Computed values

compound, symmetry, functional, enthalpy of mixing ΔH_mix from the Pnnm end members NaHF2 and NaHCl2 [meV atom⁻¹]
NaHClF, Pmn2_1, DFT (PBEsol), 10.06